Simulation summary

optPBE-vdW predicts that Cs₂RbKCl₂F₂ in P2/m (remark: doubtful: the cell and its end members may not have kept one structure) has an alloy formation enthalpy from the P2/m parent compounds Cs₂RbKF₄ and Cs₂RbKCl₄ of 99.05 meV/atom.